Calculated properties

[r2SCANh] strontium calcium antimonide SrCaSb [I4/mmm], external pressure of 4 GPa (remark: doubtful): calculated band gap = 0.49 eV
[r2SCAN meta-GGA] tin silicide SnSi5 [Cmc21], constrained to the GeSi5 lattice: calculated band gap = 0.33 eV
[DD-PBE0+SOC] BaHfP2O8 [C2/m]: calculated band gap = 8.66 eV
[HSE06+D3(BJ)] ordered As0.5P0.5Bi2 [Cm]: calculated band gap = 0.00 eV